1. gallium phosphide (P6$_3$mc), (0001) ESF, with a periodicity of 54 Å: HSE06 on r²SCAN geometries (remark: a shift away from the gap comes only from the repetition) calculated bandgap narrowing -0.008 eV, VBM shift relative to the perfect crystal -0.010 eV, CBM shift relative to the perfect crystal -0.002 eV
2. silicon (Fd$\bar{3}$m), coherent twin boundary with (111) as the twin plane, in-plane biaxial strain of +2% (positive = tensile), periodic array with 34 Å spacing: r2SCAN (remark: not checked against measurements; a shift away from the gap comes only from the repetition) calculated bandgap narrowing -0.012 eV, VBM shift relative to the perfect crystal -0.005 eV, CBM shift relative to the perfect crystal 0.006 eV